Computed values

SbB3N4 (space group Imm2), at 3 GPa
functional: rVV10
V/N: 12 Å^3/atom

L11 PtCu (space group R-3m)
functional: PBE
electronic density of states near the Fermi level (within about 0.2 eV): 0.439 states/eV per atom
Fermi-surface average of v_F: 7.315 10⁵ m/s

TiSi2O6 (space group C2), -2% uniaxial strain along [010]
functional: rigid-ion Morse (force field)
V/N: 14 Å^3/atom

BaCuCrF7 (space group C2)
functional: r2SCAN
largest local magnetic moment (spin contribution): 2.860 μB

SrInGa (space group Pnma)
functional: MACE-MPA-0 (machine-learned potential)
bulk elastic modulus: 35 GPa

TiVSnS6, 2D sheet, +2% equibiaxial in-plane strain
functional: PBEsol
mean nearest-neighbour (NN) spacing: 2.396 Å
distance between the outermost atomic planes: 2.883 Å
shortest center-to-vertex distance in the Ti coordination polyhedron: 2.383 Å
longest center-to-vertex distance in the Ti coordination polyhedron: 2.484 Å

HgCdTe2 (space group P63mc)
functional: r2SCAN+rVV10
remark: doubtful: so small a gap may close between the k-points
calculated bandgap: 0.1 eV

Cu6NBr3 (space group Fm-3m)
functional: PBEsol
V/N: 16 Å^3/atom